## PaVO5 (Pbcm)
DFT (r2SCAN) results
theoretical electronic band gap: 1.96 eV